First-principles data

Compound  Symmetry  Theory  Remark  ΔH_mix relative to Cu2CdSiS2Se2 (C2) and Cu2CdSiS2Te2 (C2) [meV per atom]
Cu2CdSiS2TeSe  No. 1  WC  doubtful: it includes the strain energy of another functional's geometry  5.909